DFT results

Calculations on MoAs [P-6m2] with r²SCAN yield a distance between the nearest molybdenum and arsenic atoms of 2.55 Å.
With r²SCAN, we obtain for Ag3BO3 [R32] a N_4d(E_F) of Ag in states/(eV·Ag atom) of 0.11, a N_2p(E_F) of B in states/(eV·B atom) of 0.003 and a N_2p(E_F) of O in states/(eV·O atom) of 0.18.